DFT results

Crystal	Symmetry	Method	Wavelength (dip in reflectance) [nm]	Reflectance (dip in reflectance) [%]
Rb2AcTa2O7	I4/mmm	r²SCAN	630	5